Simulation summary

DFT (r2SCAN) predicts that 4Hb-TaS2 (space group P63/mmc) has a density of states within about 0.4 eV of the Fermi energy of 0.510 states/eV per atom.

r²SCAN+rVV10 gives AsSe (space group No. 12) (on the lattice of AuSe) a density of states within about 0.4 eV of the Fermi energy of 0.491 states/eV per atom and a highest Gamma-point phonon wavenumber of the calculated cell of 146.6 1/cm.

DFT-PBEsol predicts that NiMn (space group No. 59) has a density of states within about 0.4 eV of the Fermi energy of 1.461 states/eV per atom and a highest Gamma-point phonon wavenumber of the calculated cell of 317.9 1/cm.

BLYP gives SiSn (space group No. 199) a density of states within about 0.4 eV of the Fermi energy of 0.386 states/eV per atom.

BLYP predicts that L10 ZnPt (space group No. 123) has a density of states within about 0.4 eV of the Fermi energy of 0.210 states/eV per atom.

TM gives Ba3Mg2ZnCu6 (space group No. 12) a density of states within about 0.4 eV of the Fermi energy of 0.542 states/eV per atom.

hybrid DFT (HSE06) predicts that Pd3Pt5In4 (space group No. 2) has a density of states within about 0.4 eV of the Fermi energy of 0.249 states/eV per atom and an enthalpy of mixing ΔH_mix from the C2/m end members Pd2In and Pt2In of -16.89 meV/atom.

r²SCAN+SOC predicts that Zr2Ti3WC6 (space group No. 123) has a density of states within about 0.4 eV of the Fermi energy of 0.281 states/eV per atom.

hybrid DFT (HSE06) gives AuAg4In (space group No. 10) a density of states within about 0.4 eV of the Fermi energy of 0.272 states/eV per atom.

optB88-vdW gives MgHfP2 (space group No. 166) a density of states within about 0.4 eV of the Fermi energy of 0.168 states/eV per atom.

hybrid DFT (HSE06) gives ZrMoN2 (space group No. 149) a density of states within about 0.4 eV of the Fermi energy of 0.239 states/eV per atom.

DFT (r2SCAN) gives HfTi5Mo2Ga4 (space group C2/m) (+2.4% biaxial strain in the (001) plane) a density of states within about 0.4 eV of the Fermi energy of 0.561 states/eV per atom, a total energy per atom referenced to zero strain of 14.94 meV/atom and a ⟨σ∥⟩ (tension positive) of 5.917 GPa.

r²SCAN+D3(BJ) predicts that Cu4Ag4Ge (space group No. 139) has a density of states within about 0.4 eV of the Fermi energy of 0.268 states/eV per atom and an enthalpy of mixing ΔH_mix from the I4/mmm end members Cu8Ge and Ag8Ge of 124.0 meV/atom.

hybrid DFT (HSE06) gives Zr3As4 (space group No. 220) a density of states within about 0.4 eV of the Fermi energy of 0.144 states/eV per atom.

SOGGA gives Cu2GeSe3 (space group No. 157) a density of states within about 0.4 eV of the Fermi energy of 0.437 states/eV per atom.

DFT-PBEsol predicts that TiTe2 (space group No. 227) has a density of states within about 0.4 eV of the Fermi energy of 0.526 states/eV per atom, a G_Hill of 17.73 GPa, a Young's modulus (Voigt–Reuss–Hill average) of 46.84 GPa, a C11 of 63.07 GPa, a C12 of 33.78 GPa and a C44 of 20.15 GPa.

r²SCAN+D3(BJ) predicts that Nb8TeSe3 (space group No. 107) has a density of states within about 0.4 eV of the Fermi energy of 0.556 states/eV per atom, a highest Gamma-point phonon wavenumber of the calculated cell of 262.1 1/cm and an enthalpy of mixing ΔH_mix from the P4/nmm end members Nb2Se and Nb2Te of 2.715 meV/atom.

AM05 gives HfZrMn2Fe2P4 (space group No. 21) a density of states within about 0.4 eV of the Fermi energy of 0.644 states/eV per atom and an enthalpy of mixing ΔH_mix from the I-4m2 end members ZrMnFeP2 and HfMnFeP2 of 0.689 meV/atom.

DFT (r2SCAN) gives L12 CrPd3 (-1.5% uniaxial strain along [001]) a density of states within about 0.4 eV of the Fermi energy of 1.105 states/eV per atom, a highest Gamma-point phonon wavenumber of the calculated cell of 243.0 1/cm, a highest spin moment of any atom of 3.564 μB, a total energy per atom referenced to zero strain of 0.969 meV/atom and a uniaxial stress (tension positive) of -1.378 GPa.

r²SCAN-L predicts that CrAl3 (space group No. 139) has a density of states within about 0.4 eV of the Fermi energy of 0.376 states/eV per atom and a highest spin moment of any atom of 2.335 μB.

vdW-DF-cx gives Sr2Mg3CdIn2Sn2 (space group No. 5) a density of states within about 0.4 eV of the Fermi energy of 0.271 states/eV per atom.

HISS gives NbW2Mo9 (space group Immm) (+1.5% biaxial strain in the (010) plane, other dimensions held) a density of states within about 0.4 eV of the Fermi energy of 0.390 states/eV per atom, a total energy per atom referenced to zero strain of 14.43 meV/atom and a ⟨σ∥⟩ (tension positive) of 9.587 GPa.

vdW-DF2 predicts that NiSiP2 (space group No. 5) has a density of states within about 0.4 eV of the Fermi energy of 0.469 states/eV per atom.

MS1 gives In3NSb2 (space group No. 156) a density of states within about 0.4 eV of the Fermi energy of 0.170 states/eV per atom.